* IrSi2Y2 (P4/mbm): r2SCAN states at the Fermi level per eV per atom of its element (Y 4d) 0.75, states at the Fermi level per eV per atom of its element (Ir 5d) 0.36, states at the Fermi level per eV per atom of its element (Si 3p) 0.13
* Al2Au4LaMg (R-3m): r2SCAN plasma frequency 5.32 eV, rms Fermi velocity 7.29 ×10⁵ m/s, resistivity times mean free path 13.5 ×10⁻¹⁶ Ω m², lowest plasma frequency 3.99 eV, highest plasma frequency 5.87 eV, resistivity times mean free path along best axis 11.5 ×10⁻¹⁶ Ω m²
* Ba2Rh3 (P-3m1): r2SCAN+rVV10 hydrostatic bulk modulus 16.4 GPa
* AlCl8Ta (Cmcm): r2SCAN+rVV10 electrons per atom (filled shells, Al 3p) 1.5, electrons per atom (filled shells, Ta 5d) 3.3, electrons per atom (filled shells, Cl 3p) 5.3, band centre from the valence band top (filled shells, Cl 3p) -1.80 eV